Computed values

chlorine-passivated Si(100)-2×1 surface with a single Cl on every dimer atom, surface Si atom (bonded to 3 Si, and to O of the adsorbate; 2.0 Å below the adsorbate-free surface's top heavy atom) beside reacted MoO2Cl2 (turned into Cl3MoO2 (with Cl from the slab, on Si)), surface concentration Γ = 0.85 nm⁻²
functional: HSE06 ΔSCF on r2SCAN+rVV10 geometries
remark: its lab check passed, but had no case like this; other products may be lower
Si 2p3/2 core-level binding energy (CLBE, from the surface's pre-adsorption vacuum level, aligned to one measured peak): 105.92 eV
Si 2p3/2 CLS relative to the substrate component: 0.85 eV